Calculated properties

crystal	symmetry	system	method	remark	⁷³Ge Fermi contact hyperfine interaction [MHz]	anisotropic ⁷³Ge hyperfine coupling constant b (A∥ = a + 2b) [MHz]
α-quartz GeO2	P3121	F on O's site next to Hf on Ge's site, charge 0, spin 1/2, about C1 symmetry, nucleus: Ge with 3 O at 1.75 to 1.77 Å, with the most spin	DD-PBE0 on HSE06 geometries	this charge is never the stable one; the isotropic part lacks core polarization	-548	-20.0
diamond-cubic germanium	-	substitutional Si atom next to a substitutional N atom, at the measured lattice, charge 0, spin 1/2, about Cs symmetry, nucleus: Ge with 4 Ge at 2.45 Å, 6.16 Å from the atom with the most spin	HSE06 hybrid DFT	the isotropic part lacks core polarization	-9.62	-1.08
zincblende SiGe	-	Mn in an interstitial position, an ordered alloy, charge +1, spin 2, about C3v symmetry, nucleus: Ge with 4 Si at 2.39 to 2.40 Å, 4.9 Å from the atom with the most spin, mean of 3 alike	r²SCAN on HSE06 geometries	the isotropic part lacks core polarization	-1.84	-0.36
wurtzite AlN	P63mc	Ge on Al's site next to Li on Al's site, charge 0, spin 1/2, about Cs symmetry, nucleus: Ge with 4 N at 1.82 to 1.89 Å, part of the defect, 4.93 Å from the atom with the most spin	HSE06 hybrid DFT	the isotropic part lacks core polarization	-0.14	-0.11
cubic yttrium oxide	Ia-3, no. 206	H in an interstitial position next to a Ge-on-Y substitution, charge -1, spin 1/2, on the Y site with 6 O at a mean 2.28 Å, about C1 symmetry, nucleus: Ge with 2 O at 1.92 to 1.93 Å, part of the defect and with the most spin	r²SCAN on HSE06 geometries	this charge is never the stable one; the isotropic part lacks core polarization	36.7	-30.9